a short-circuited metal-ferroelectric-metal capacitor with (001)-oriented Pca21 Hf0.5Zr0.5O2 and RuAl(110) electrodes (6 cation planes thick, ordered alloy, CsCl-type RuAl strained to fit the film, abrupt single-domain model, polarization counted from cubic fluorite, at the interface that the polarization points toward) was studied in r²SCAN+rVV10 (remark: not checked against measurements; the film reconstructed here), where its areal density of contacts from the film's Zr to the electrode's Ru equals 7.6 per nm², its shortest length of contacts from the film's Zr to the electrode's Ru equals 2.48 Å, its mean length of contacts from the film's Zr to the electrode's Ru equals 3.02 Å, its areal density of contacts from the film's Hf to the electrode's Ru equals 7.6 per nm², its shortest length of contacts from the film's Hf to the electrode's Ru equals 2.59 Å and its mean length of contacts from the film's Hf to the electrode's Ru equals 3.10 Å.